{"formula": "tetragonal Al2 Fe2 Hf2 Pd1 Rh1", "sg": "P-4m2, #115", "xc": "PBEsol+DMFT", "largest lasting moment of a d shell in the paramagnet [μB]": 0.460, "largest instantaneous moment of a d shell [μB]": 1.717, "mass enhancement of the quasiparticles": 1.560}